Computed values

Q: What does r²SCAN+rVV10 on rescaled r²SCAN geometries give for Ti3SiC2 (P63/mmc)?
A: The energy of formation is -0.98 eV per atom.